Task: estimate the DD-PBE0 on HSE06 geometries result for the complex formed by Hf at the Al position and N at the O position in alpha-Al₂O₃ (charge +1, spin 1/2, about C1 symmetry, nucleus: Al with 5 O at 1.86 to 2.00 Å and 1 N at 1.91 Å, 1.91 Å from the atom with the most spin) (remark: the isotropic part lacks core polarization).
Answer: isotropic ²⁷Al hyperfine coupling a -20.2 MHz and axial ²⁷Al hyperfine coupling b (A∥ = a + 2b) 1.33 MHz

Q: What does r2SCAN+rVV10 on r2SCAN geometries give for one impact of a neutral 5 eV O atom on clean TiN(100) surface (incidence along the surface normal, lateral distance 1.08 Å to an N at the top and 1.12 Å to a Ti 0.2 Å below the top, slab temperature 0 K, at peak projectile force) (remark: not checked against measurements; one trajectory, not a mean)?
A: The potential energy (relative to the slab at rest and the projectile far away) is 1.63 eV.

Q: What does TASK give for interstitial H near the SiO₂/Si₀.₇₅Ge₀.₂₅(001) interface, with the Si₀.₇₅Ge₀.₂₅ strained to Si (amorphous SiO₂ layer, 1.0 Å away from interface 2, bonded to 1 oxygen when the charge is +1 and to 1 silicon when it is -1) (remark: one site in one model; shallow levels aren't counted; its rebonding leaves an atom further out short of a bond)?
A: The stable charge with the Fermi level at the VBM of Si0.75Ge0.25 is 1 e and the stable charge with the Fermi level at the CBM of Si0.75Ge0.25 is -1 e.

Q: What does rev-vdW-DF2 give for CH₃CH(CH₃)C(CH₃)CH₃(ads) → CH₃C(CH₃)C(CH₃)CH₃(ads) + H(ads) on RuAl(110) with mixed Al/Ru termination (remark: this method missed its lab check)?
A: The activation barrier from the adsorbed reactant is 0.01 eV.

Q: What does r2SCAN+rVV10 give for the ligand transfer F* + AlCl2(CH3) → Cl* + AlFCl(CH3), which hands Cl to a top Zr atom (originally bonded to 5 F and 3 O) on fluorinated monoclinic ZrO2(-111), with 18.0 F per nm² (1.33 nm² cell) (remark: not checked against measurements; the starting site has a lower form; the surface is metastable, as it has a lower form)?
A: The adsorption energy before reaction (negative if bound) is -1.42 eV, the reaction energy (from the separated reactants to the separated products) is 0.16 eV, the reaction energy (from the separated reactants to the adsorbed products, before desorption) is -1.47 eV and the desorption energy of the gaseous product is 1.63 eV.

Task: estimate the r2SCAN+rVV10 result for the etch step (*Br)(*O)2ZnBr → the surface without it + ZnBr2(g) (ZnBr2 leaving; once the site has reacted with 2 HBr) on adsorbate-free amorphous InGaZnO₄ (at the Zn that starts bonded to O at 1.92, O at 2.03, Br at 2.33 and Br at 2.63 Å, whose 1.92 Å bond breaks, whose 2.03 Å bond breaks, 1.16 nm² cell) (remark: it's only for a move to another site; one patch of a glass that a learned potential made; other bonds change too; the saddle covers only part of the step; the saddle may be that of another motion).
Answer: zero-point correction to the activation barrier -0.01 eV

Q: What does CCSD(T) with measured sublimation enthalpies give for the reaction Pt(acac)2(g) + 6 O2(g) → Pt(s) + 6 CO2(g) + 4 CO(g) + 7 H2(g) (acac: acetylacetonate)?
A: The reaction enthalpy at 298 K is -22.73 eV.

Q: What does RPBE//r2SCAN+rVV10 give for the reaction Cl(g) → Cl(surface) on initially clean Ru(101̄0) after adsorption of 1.1 Cl atoms per nm² (0.92 nm² slab cell) (remark: r2SCAN+rVV10 missed its lab check; its electronic state is in doubt; r2SCAN+rVV10's magnetism here may be an artefact)?
A: The mean reaction energy (from zero up to this coverage) is -3.51 eV.

Q: What does binary-encounter-Bethe (BEB) theory on G0W0 levels//ωB97X-D3(BJ) give for gaseous ReBr5 (name: rhenium pentabromide) (remark: not checked against measurements)?
A: The electron-impact ionization rate coefficient (Maxwellian electrons, kT = 2 eV) is 1.1e-15 m³/s, the electron-impact ionization rate coefficient (Maxwellian electrons, kT = 3 eV) is 8.2e-15 m³/s, the electron-impact ionization rate coefficient (Maxwellian electrons, kT = 5 eV) is 4.9e-14 m³/s and the electron-impact ionization rate coefficient (Maxwellian electrons, kT = 10 eV) is 2.3e-13 m³/s.

Task: estimate the HSE06 hybrid DFT result for C at the Al position in Al₄AsSb₃ (space group P4̄3m, no. 215) (ordered compound, μ_i set to the pure elements) (remark: not checked against measurements).
Answer: formation energy with Fermi level in mid gap 5.05 eV, most stable charge with Fermi level in mid gap 1 e, formation energy with Fermi level at valence band top (charge +1) 4.34 eV, formation energy with Fermi level at valence band top (charge 0) 5.16 eV and formation energy with Fermi level at valence band top (charge -1) 6.26 eV

Q: What does r2SCAN+rVV10 give for the reaction NH3 → NH2* + H* (dissociative adsorption) on bare Ta(110) (1.23 nm² cell)?
A: The Bader charge of the reacting N atom at the transition state is -1.27 e and the Bader charge of the reacting H atom at the transition state is 0.03 e.

Q: What does rev-vdW-DF2 give for Si₂H₆* → 2 SiH₃* at Si-terminated C54-TiSi₂(111) covered beforehand by 1.7 C₆H₆ per square nanometre (slab cell with a surface area of 1.82 nm²) (remark: this method missed its lab check on clean surfaces' barriers; an adsorbed state may be short-lived; it may split as it lands; the saddle is mainly another motion than the bond's breaking; further bonds break past the saddle)?
A: The activation barrier from the adsorbed reactant is 0.15 eV.

Q: What does r2SCAN+rVV10 give for the band of the antisymmetric Ge-Cl stretch of Cl bonded to Ge (2 modes per cell) at the reacting site after the step GeCl4(g) → GeCl3* + Cl* (at two bonded surface atoms (bare Si and bare Si)) on otherwise H-passivated (110) surface of Si (1.3 nm² per periodic cell) (remark: the product may have lower forms)?
A: The harmonic wavenumber (intensity-weighted mean) is 397 cm-1 and the harmonic wavenumber with D in place of H is 396 cm-1.

Task: estimate the r2SCAN+rVV10 result for Al-doped polar orthorhombic ZrO₂ (Pca2₁) with Al on 12.5% of cation sites and charge-compensating vacancies on 3.12% of O sites (uniform switching through the tetragonal structure, (001) film, ε_biax = -2%, one quasirandom Zr₂₈Al₄O₆₂ cell) (remark: not checked against measurements; the polar phase is strongly distorted; the reversed state isn't stable).
Answer: barrier to reach the tetragonal phase 9.9 meV per formula unit

Q: What does RPBE//rev-vdW-DF2 give for the reaction Ir(cyclo[C(CH2)CHCHCHCH])(chd)* → Ir(chd)* + cyclo[C(CH2)CHCHCHCH]* on Ir(100) (chd: 1,3-cyclohexadiene) (remark: this method puts whole depositions too far uphill; an adsorbate's ring lies on the surface, and has nearly left its metal)?
A: The reaction energy (each species adsorbed separately) is -0.80 eV.

Task: estimate the r2SCAN on HSE06 geometries result for the complex formed by N at the O position and a vacancy on the O sublattice in rutile GeO₂ (charge 0, spin 1/2, about C2v symmetry, nucleus: O with 3 Ge at 1.87 to 1.93 Å, 1.87 Å from the atom with the most spin, mean of 4 alike) (remark: this charge is never the stable one).
Answer: quadrupole coupling eQVzz/h of ¹⁷O 7.52 MHz and net spin on the atom (in its Voronoi cell) 0.042 electrons

Task: estimate the r2SCAN meta-GGA result for an O atom (bonded to 4 Zn; 2.55 Å from the defect) at an O vacancy (charge +2; the missing O was bonded to 1 In and 3 Zn; nearest metals Zn at 1.9 Å, Zn at 2.3 Å, In at 2.3 Å, Zn at 2.6 Å and Zn at 2.9 Å) in indium zinc oxide (amorphous, 1 In per 2 Zn) (remark: such values missed their lab check; a learned potential made the glass).
Answer: quadrupole coupling C_Q of ¹⁷O 3.30 MHz and field-gradient asymmetry η 0.16

Task: estimate the RPBE result for the complex formed by C at the S position and Ti at the Mo position in 2H-MoS₂ (2H phase, experimental lattice parameters, 0 charge state, Cs symmetry).
Answer: mean distance from C to 2 Mo neighbours (for the defect's C) 1.993 Å

Q: What does ωB97X-D3(BJ) give for RhHF₅ + H₂ → RhH₂F₄ + HF (gas-phase protonolysis)?
A: The H-F distance (new bond in the second product) is 0.93 Å and the H-F Mayer bond order (new bond in the second product) is 0.97.

Task: estimate the r2SCAN meta-GGA result for Sn at the N position in NW (space group Pm3̄m, no. 221) (rich limits from the elemental reference phases or the onset of spontaneous vacancy formation, neglecting secondary compound phases) (remark: not checked against measurements).
Answer: solution energy (W-rich, Sn from bulk Sn) 5.19 eV and solution energy (N-rich, Sn from bulk Sn) 6.15 eV

Task: estimate the transition-state theory on r2SCAN+rVV10 result for a single silver adatom on copper (100) subjected to 3% in-plane biaxial compression (remark: not checked against measurements).
Answer: rate per path of hopping in the easiest direction (25 °C) 900000 s⁻¹, rate per path of hopping in the easiest direction (100 °C) 1.7e+07 s⁻¹, rate per path of hopping in the easiest direction (250 °C) 5e+08 s⁻¹ and rate per path of hopping in the easiest direction (400 °C) 3.3e+09 s⁻¹

Task: estimate the PBEsol on HSE06 geometries result for Tc on Ti's site in tetragonal SrTiO3 (space group I4/mcm) (charge +2, spin 1/2, about C1 symmetry, nucleus: O with 1 Tc at 1.88 Å, 1 Ti at 2.10 Å and 2 Sr at 2.75 to 2.76 Å, 1.88 Å from the atom with the most spin) (remark: some of the distortion may be the host's own).
Answer: isotropic ¹⁷O hyperfine coupling a -1.09 MHz, axial ¹⁷O hyperfine coupling b (A∥ = a + 2b) -14.3 MHz and net spin on the atom (in its Voronoi cell) 0.096 electrons

Task: estimate the ωB97M-V//ωB97X-D3(BJ) result for the gas-phase dissociation La(NHMe)3⁺ (rearranged) → La(NHMe)2 + NHMe⁺ (rearranged) (remark: not checked against measurements).
Answer: dissociation energy at 0 K 2.75 eV

Q: What does r2SCAN ΔSCF on r2SCAN+rVV10 geometries give for a Cl atom (bonded to 2 In of the surface) of reacted SiHCl3 (split into Cl2HSi (on O) and Cl (on In)) on clean (111) facet of bixbyite-structured In₂O₃ (adsorbed at a surface density of 0.56 × 10¹⁴ per cm²) (remark: not checked against measurements; other products may be lower)?
A: The core-level Cl 2p3/2 binding-energy shift (relative to Cl bonded to Si in gaseous SiHCl3) is -3.23 eV, the initial-state part of the Cl 2p3/2 shift (relative to Cl bonded to Si in gaseous SiHCl3) is -1.29 eV and the final-state (screening) part of the Cl 2p3/2 shift (relative to Cl bonded to Si in gaseous SiHCl3) is -1.94 eV.

Task: estimate the HSE06-D3(BJ)//r2SCAN+rVV10 result for the etch step *Zn + *OH + HBr(g) → *Zn-Br + H2O(g) (HBr turning OH into H2O) on hydroxylated wurtzite ZnO(10-10), with 3.0 terminal OH, 3.0 bridging OH and 3.0 H2O per nm² (A_cell = 1.34 nm²) (remark: not checked against measurements; no saddle was found).
Answer: overall barrier (largest rise from any state to a later one, desorption included) 0.47 eV

Task: estimate the r2SCAN+rVV10 result for a substrate-free TiO₂ film (tetragonal rutile, P42/mnm) with (110) orientation and 6 layers of cations (2 × 1 lateral supercell, no passivation, Lu_Ti ×2 and V_O ×1 per 38 Å² cell, dopants in the outermost cation plane) (remark: not checked against measurements; the k-mesh can miss a band edge; 4f levels left out).
Answer: ionisation energy (face near the dopants) 7.05 eV, ionisation energy (far face) 7.59 eV, electron affinity (face near the dopants) 4.77 eV, electron affinity (far face) 5.31 eV and theoretical band gap (counting any surface states) 2.28 eV

Task: estimate the DD-RSH-CAM result for Pd at the Bi position in rhombohedral Bi₂Te₃ (space group R3̄m, no. 166) (remark: a charge may not be stable; unreliable, as a larger cell changes the relaxation energy greatly; this method missed its lab check on levels).
Answer: relaxation energy (electron capture at charge 0) 0.32 eV and mean phonon energy (electron capture at charge 0) 9 meV

Q: What does r2SCAN meta-GGA give for a Zn atom (bonded to 4 O; 3.76 Å from the defect) at an O vacancy with one H 2.6 Å away (charge -1; as H on metal; the missing O was bonded to 4 Zn; the metals nearest to the vacant site are Zn at 1.5 Å, Zn at 1.6 Å, Zn at 1.8 Å, Zn at 2.1 Å and Zn at 3.5 Å) in gallium zinc oxide (amorphous, 1 Ga per 2 Zn) (remark: such values missed their lab check; a learned potential made the glass; metals trap two of the electrons, and in HSE06 such forms are almost never as stable as charge +1)?
A: The quadrupole coupling C_Q of ⁶⁷Zn is 16.2 MHz and the field-gradient asymmetry η is 0.58.

Q: What does HSE06 hybrid DFT give for Rh on Sn's site in rutile SnO2 (space group P42/mnm) (in its lowest form at each charge) (remark: the supercell may bias an open shell's anisotropy; not checked against measurements)?
A: The slope of the formation energy with tensile biaxial strain in the (001) plane (charge 0) is 94 meV/% and the slope of the formation energy with tensile strain under uniaxial stress along [100] (charge 0) is 20 meV/%.

Task: estimate the HSE06 hybrid DFT result for interstitial C near the interface of nitrided SiO2 on 4H-SiC(11-20) (0.9 Å into the amorphous SiO2 from interface 2, bonded to 1 N at charge +2, bonded to 1 H + 1 O + 2 Si at charge -2, Fermi level at the VBM of 4H-SiC, against graphite) (remark: one site in one model; not checked against measurements).
Answer: formation energy (charge +2) 4.35 eV, formation energy (charge +1) 4.32 eV and formation energy (charge 0) 4.48 eV

Q: What does binary-encounter-Bethe (BEB) theory on G0W0 levels//ωB97X-D3(BJ) give for gaseous SnClI (name: chloroiodotin) (remark: not checked against measurements)?
A: The total electron-impact ionization cross section at 10 eV is 0.127 Å², the total electron-impact ionization cross section at 12 eV is 1.43 Å², the total electron-impact ionization cross section at 15 eV is 4.10 Å², the total electron-impact ionization cross section at 20 eV is 7.64 Å², the total electron-impact ionization cross section at 30 eV is 11.6 Å² and the total electron-impact ionization cross section at 50 eV is 13.7 Å².

Q: What does r2SCAN meta-GGA give for palladium at the coincidence-lattice interface between Cu(111) and the C-terminated (1̄1̄1̄) face of cubic 3C-SiC (substitution at the most open Cu site, coverage one solute per 0.72 nm², 13 and 9 surface cells matched, relative rotation 13.9°, SiC strained -1.4% and -1.4%) (remark: not checked against measurements; an idealized interface, with no sites tried inside the SiC)?
A: The segregation energy from a substitutional site in bulk Cu (negative if bound) is 0.04 eV.